DFT results

At the MVS level, infinite-layer SrCuO2 [P4/mmm] shows an electronic DOS in a window of about ±0.4 eV centered on the Fermi energy of 0.216 states/eV per atom. According to r2SCAN meta-GGA, Hf$_{5}$N$_{4}$(100) [I4/m] (d$_{slab}$ = 3.5 Å) has a mean NN distance of 2.097 Å, a distance between the top and bottom atomic planes of the slab of 2.962 Å and a minimum nearest-neighbour distance of 2.058 Å. According to MACE-MPA-0 (machine-learned potential), Ti$_{4}$MoC$_{4}$(100) [I4/m] (d$_{slab}$ = 13.5 Å) has a specific surface energy of 2.59 J m-2. At the DFT (PBEsol) level, Sc$_{4}$IrPt$_{2}$Zn [R$\bar{3}$m] shows an electronic DOS in a window of about ±0.4 eV centered on the Fermi energy of 0.584 states/eV per atom. At the BEEF-vdW level, a slab cut parallel to the (11$\bar{2}$0) plane of KYbS$_{2}$ (~8 Å thick, outermost K replaced by Cs) (remark: 4f levels left out) shows a VBM depth below vacuum of 4.41 eV. According to r2SCANh, Si on the Ge site in Ni$_{2}$GeO$_{4}$ [I4$_{1}$/amd] (site fraction 1/4) has a computed max. energy gap near E$_{F}$ of 3.576 eV, a computed energy gap between occupied and unoccupied states of 3.576 eV, a total spin magnetic moment of the cell of 16 Bohr magnetons and a largest on-site spin moment of 1.704 Bohr magnetons. According to HSE06 hybrid DFT, a neutral Bi vacancy in Zr6GaBi2 [P-62m] (27-atom cell, from the pure elements) (remark: doubtful: it includes the strain energy of another functional's geometry) has an energy of formation of 4.40 eV. At the r2SCAN meta-GGA level, CuSbTe [P213] shows an electronic DOS in a window of about ±0.4 eV centered on the Fermi energy of 0.499 states/eV per atom. At the DFT (PBEsol) level, Rb$_{11}$SrK$_{4}$Zn$_{8}$Ge$_{8}$ [Cm] (remark: doubtful) shows a computed max. energy gap near E$_{F}$ of 0.311 eV. According to HSE12s, the (010) surface of Bi2Te2Se [P21/m] (4.3 Å film) has a VBM depth below vacuum of 5.68 eV. At the rev-vdW-DF2 level, LaZr$_{7}$Si$_{4}$ [Imma] (pair in the far arrangement) shows an electronic DOS in a window of about ±0.4 eV centered on the Fermi energy of 0.756 states/eV per atom. According to PET-OMat-S (machine-learned potential), Ta substituting for Yb in YbOs2 [P63/mmc] (1 in 12) has a substitutional energy of 1.10 eV. At the r2SCAN meta-GGA level, Ba$_{2}$IrO$_{6}$(110) [Fm$\bar{3}$m] (d$_{slab}$ = 11.4 Å) shows an electronic DOS in a window of about ±0.2 eV centered on the Fermi energy of 0.750 states/eV per atom. According to vdW-DF2, TiVAs(100) [P4/nmm] (d$_{slab}$ = 10.6 Å) (remark: doubtful: it includes the strain energy of another functional's geometry) has a specific surface energy of 1.55 J m-2. At the HSE06 hybrid DFT level, Ca$_{4}$Mg$_{2}$CoRh$_{3}$ [C2] (remark: doubtful) shows an atomic volume of 22.0 Å^3/atom. According to TASK, In on the Ga site (next to 4 N) in Ga$_{2}$AlN$_{2}$P [P3m1] (site fraction 1/8) has an electronic DOS in a window of about ±0.4 eV centered on the Fermi energy of 0.043 states/eV per atom.